When CdTeMoO6 (No. 18) is calculated with rVV10, the energy of formation is -1.66 eV per atom. We ran DFT-r2SCAN on orthorhombic La2CuO4 (remark: doubtful: it includes the strain energy of another functional's geometry) and found that its energy of formation is -2.89 eV per atom. When RhCo3P (No. 221) is calculated with DFT-PBEsol, the energy of formation is 0.46 eV per atom. When Hg3Zn5S6Se2 (P3m1) is calculated with DFT (LDA) (remark: doubtful: it includes the strain energy of another functional's geometry), the energy of formation is -0.57 eV per atom. When AgCu2Cl4 (No. 111) is calculated with LAK (remark: doubtful: it includes the strain energy of another functional's geometry), the energy of formation is -0.83 eV per atom. We ran SevenNet-l3i5 (machine-learned potential) on Ti6InSn (No. 200) and found that its energy of formation is -0.27 eV per atom. When Ga5AlN3P3 (No. 156) is calculated with DFT-PBEsol, the energy of formation is -0.34 eV per atom. We ran SOGGA on SrZnF4 (No. 88) (remark: doubtful: it includes the strain energy of another functional's geometry) and found that its energy of formation is -3.06 eV per atom.